Calculated properties

PBE0-D3(BJ)//ωB97X-D3(BJ) gives the gas-phase dissociative electron attachment e⁻ + SiH3(SiMe3) → SiH2(SiMe3) + H⁻ (remark: not checked against measurements) a 0 K thermochemical threshold energy of 2.98 eV. HSE06-D3(BJ)//r²SCAN+rVV10 predicts that the reaction SiH2* → SiH* + H* (decomposition of an adsorbed fragment; the group's H moves to a surface Si atom that is bonded to its site) bridging neighbouring atoms of two dimers in one row (Si and Si) on otherwise clean Si (001)-2×1 surface with −1.5% in-plane lattice strain (slab model with a 2.29 nm² lateral cell) (remark: r2SCAN+rVV10 missed its lab check on barriers; a spin crossing wasn't calculated; a state with two lone dangling bonds may have a lower, spin-polarized form; its electronic state is in doubt) has a ΔE‡_rev of 0.95 eV. harmonic transition-state theory on RPBE//rev-vdW-DF2 gives the reaction CNH2* → NH2* + C* on Ru(0001) a log10 k_f(200 °C) in s⁻¹ of -0.3, a log10 k_f(300 °C) in s⁻¹ of 2.2, a log10 k_f(400 °C) in s⁻¹ of 3.9 and a log₁₀(k_−1/s⁻¹), reverse step, per site with θ = 1 for each reacting adsorbate, T = 300 °C of 1.4. transition-state theory on HSE06-D3(BJ)//r²SCAN+rVV10 predicts that MoO2Cl2 adsorbed on a full inhibitor layer of (diethylamino)trimethylsilane (bound by SiMe3(NEt2) + H* → SiC3H9* + C4H11N; 2.7 per nm²) on a-Al2O3 slab with 7.2 surface OH per nm² (cell footprint 1.11 nm², gas pressure set to 10 Pa) (remark: not checked against measurements; one patch of a glass that a learned potential made; the slab has a lower form; with estimated vibrations) has a log10 of the equilibrium fractional coverage of the molecular (non-dissociated) precursor state at 400 °C, ignoring its reactions of -9.2. DFT (PBEsol) predicts that the point defect Sb(B) in zinc-blende BP in F-43m (zero net charge) (remark: rough, as its electronic state depends on the k-points) has a shortest Sb–P distance around Sb (×4) of 2.40 Å and a stretching force constant between antimony and each of its 4 nearest phosphorus atoms of 12.4 eV/Å². LAK on r²SCAN geometries predicts that an O atom (bonded to 2 In and 1 Ga; 3.38 Å from the defect) at interstitial H (charge -1; as a hydroxyl; nearest metals In at 2.5 Å, In at 2.8 Å, In at 2.8 Å, Ga at 2.8 Å and Zn at 2.9 Å) in amorphous multicomponent oxide with In, Ga and Zn cations in a mole ratio of 10:1:1 (remark: such values missed their lab check; a learned potential made the glass; it may ionize in a larger cell; metals trap two of the electrons, and in HSE06 such forms are almost never as stable as charge +1; includes a lasting rearrangement of the glass) has a ¹⁷O quadrupole coupling constant (C_Q) of 4.53 MHz. ωB97M-V without VV10//ωB97X-D3(BJ) predicts that gaseous BaO (name: barium monoxide) has a permanent dipole moment of 8.24 D. RPBE ΔSCF on r²SCAN+rVV10 geometries gives a C atom (bonded to 3 H and Si) of intact adsorbed SiMeCl3 on pristine (010) facet of Pnma NiSi (smallest lattice constant b) (θ = 0.89 nm⁻²) (remark: its lab check passed, but had no case like this; the thin slab distorts; the surface is metastable, as it has a lower form; at best metastable, as a reacted form is lower) an E_B(C 1s) (E_F = 0, calibrated to one experimental line) of 284.42 eV. r²SCAN+rVV10 gives tricarbonyl(trimethylenemethane)ruthenium adsorbed on a full inhibitor layer of methanethiol (bound by MeSH → CH3S* + ½ H2; 6.2 per nm²) on bare TiN(100) (1.78 nm² cell) (remark: not checked against measurements) a molecular adsorption energy (negative if bound) of -0.47 eV. transition-state theory on rev-vdW-DF2//r²SCAN+rVV10 gives the reaction O-GaMe2* + H2O → O-GaMe(OH)* + CH4 (co-reactant's ligand exchange; following O-H* + GaMe3 → O-GaMe2* + CH4; the grafted Ga is bonded to one O and one OH of the surface) on hydroxylated wurtzite ZnO(0001) with 5.6×10¹⁴ cm⁻² bridging OH groups (slab model with a 1.08 nm² lateral cell) (remark: r2SCAN+rVV10 missed its lab check on barriers; the barrier may be largely the molecule's release from another site; the polar slab has an unscreened field) a log10 of the reaction rate per free site in s⁻¹ from the gas at 1 Torr and 200 °C of 0.7, a log10 of the reaction rate per free site in s⁻¹ from the gas at 1 Torr and 300 °C of 0.8, a log10 of the reaction rate per free site in s⁻¹ from the gas at 1 Torr and 400 °C of 0.9, a log10 k_ads→TS (k in s⁻¹) at 100 °C of -2.2, a log10 k_ads→TS (k in s⁻¹) at 200 °C of 1.0 and a log10 k_ads→TS (k in s⁻¹) at 300 °C of 3.1. transition-state theory on PBE0-D3(BJ) predicts that the gas-phase reaction P(nPr)3 → PH(nPr)2 + propene (remark: not checked against measurements) has a log10(k∞/s⁻¹) at 200 °C of -18.0, a log10(k∞/s⁻¹) at 300 °C of -12.4 and a log10(k∞/s⁻¹) at 400 °C of -8.4. r²SCAN+rVV10//rev-vdW-DF2 gives monoclinic HfO2 in P21/c (remark: not checked against measurements) a ΔG_f(200 °C) from Hf(s) and O2(g, 1 bar), harmonic approximation of -3.544 eV per atom, a ΔG_f(300 °C) from Hf(s) and O2(g, 1 bar), harmonic approximation of -3.480 eV per atom and a ΔG_f(400 °C) from Hf(s) and O2(g, 1 bar), harmonic approximation of -3.417 eV per atom. PBEsol + non-self-consistent spin-orbit coupling on rescaled r²SCAN geometries gives a self-supporting film (orientation (10-10), thickness 0.37 nm) of NbSi2 in P6_222 (5 atomic planes thick, silicon outermost on each side, initially 0.66 Å from the silicon plane beneath) a density of states at the Fermi level of 0.450 states/(eV atom). transition-state theory on r²SCAN+rVV10 predicts that bis(tert-butylimido)bis(dimethylamido)molybdenum adsorbed on a full inhibitor layer of acetic acid (bound by AcOH + OH* → C2H3O2* + H2O; 3.4 per nm²) on a-SiO2 slab with 4.1 surface OH per nm² (cell footprint 1.45 nm², gas pressure set to 10 Pa) (remark: not checked against measurements; one patch of a glass that a learned potential made; the slab has a lower form; with estimated vibrations) has a log10 of the equilibrium fractional coverage of the molecular (non-dissociated) precursor state at 250 °C, ignoring its reactions of -8.2. r²SCAN+rVV10 gives the TiN/o-Hf0.5Zr0.5O2/TiN stack in short circuit ((001)-oriented Pca2_1 film, Ti-terminated (111) electrodes) (8 cation planes thick, ordered alloy, at +2% biaxial strain, rock-salt TiN strained to fit the film, abrupt single-domain model, polarization counted from cubic fluorite) (remark: this method missed its lab check; a band edge is near the Fermi level in r2SCAN+rVV10, so carriers may spill into the film; includes any change in the interface's bonding) a ferroelectric modulation of the electron barrier height (polarisation away from minus towards the electrode) of 0.50 eV, a ferroelectric modulation of the electron barrier height after scaling to a thick film (polarisation away from minus towards the electrode) of 0.59 eV and an eff. screening length of 0.055 Å. PBEsol + Landauer transport gives Ni at the (114)[1-10] Σ9 STGB of bcc Mo (occupying Mo lattice sites, 2.37 solutes per nm²) (remark: the same calculation in r2SCAN missed its lab check on pure metals' clean boundaries) a segregation-induced change in GB specific resistance of 0.010 fΩ m², a RA product of 0.851 fΩ m², an average electron reflection coefficient of 51.9 % and an area-normalized Landauer conductance of 0.6096 ×10¹⁵ S/m².